First-principles data

We ran HSE06 hybrid DFT on tetragonal ordered GaAs0.8Sb0.2 [No. 119] (at the lattice parameters of Al5As4Sb) and found that its computed Eg^dir is 0.914 eV.